Computed values

formula	theory	remark	energy change of the surface reaction, each species adsorbed on its own [eV]
the reaction CH3CH2CH2* → CH3CHCH2* + H* on Ru(10-11)	r2SCAN+rVV10//rev-vdW-DF2	not checked against measurements	-0.56
*SiH2Cl → *SiH2 + *Cl over Mo(110)	optB88-vdW//rev-vdW-DF2	not checked against measurements	-1.00